With r²SCAN, we obtain for Ti5N7 in P4/mmm, tetragonal a ΔH_f of -1.55 eV per atom.
With r²SCAN, we obtain for Nb3Co3AlSnSb in Cm, monoclinic an average volume per atom of 16.8 Å3/atom.
Calculations on RbGaGe4Se10 in I-4, tetragonal with r2SCAN+rVV10 yield a ΔH_f of -0.48 eV per atom.
Calculations on Tl2Ge2O7 in Fd-3m with r²SCAN yield an average volume per atom of 11.1 Å3/atom.
Calculations on the HfGe2(112) surface in Pmmn, orthorhombic with r²SCAN yield a specific surface energy of 0.96 J/m^2.
With r²SCAN, we obtain for Hg2Sc6N3S2 in P-3m1 a ΔH_f of -1.70 eV per atom.
Calculations on Ba2Al9 in R-3c, rhombohedral with r²SCAN yield a net magnetization of 0.00 μ_B/atom.
With r2SCAN+D4, we obtain for Sc2ZrC2Bi2 in R3m, rhombohedral a bulk elastic modulus of 62 GPa.
Calculations on Ca4Bi6O13 in Amm2 with the study of doping limits (r2SCAN, against HSE06's band edges) yield an n-type doping limit below the conduction band minimum of 0.61 eV and a lowest Fermi level attainable by p-type doping, referenced to the VBM of 0.93 eV.
Calculations on the (11-2) surface of CaLa3Hf2Ru2O12 in P1 with r²SCAN yield a specific surface energy of 1.39 J/m^2.
Calculations on the MnGa4Al(110) surface in I4/mcm, tetragonal with r²SCAN yield a specific surface energy of 0.82 J/m^2.
Calculations on KNaBa5Sc4Sn4 in I4mm, tetragonal with r2SCAN+rVV10 yield a ΔH_f of -0.55 eV per atom.
Calculations on Sr4La5In5Ta2O24 in P-1, triclinic with r²SCAN yield an average volume per atom of 14.2 Å3/atom.
Calculations on Zr3Ru4Bi in P4/mmm, tetragonal with r2SCAN+rVV10 yield a mass per unit volume of 10.60 g/cc, a decomposition energy (negative if stable) of 78 meV per atom, a cohesion energy of 6.37 eV per atom and a D(E_F) of 0.42 per eV per atom.
Calculations on Sr4GeSi3O8(OH)8 in P1, triclinic with r²SCAN yield an average volume per atom of 11.1 Å3/atom.
Calculations on HgSe in Pm, monoclinic with r2SCAN+rVV10 yield a mass per unit volume of 7.31 g/cc, a decomposition energy (negative if stable) of 88 meV per atom and a cohesion energy of 1.89 eV per atom. Measurements on HgSe (F-43m) find a cohesive energy of 1.82 eV per atom (298 K). Measurements on HgSe (tiemannite, F-43m) find a density of 8.266 g/cm³.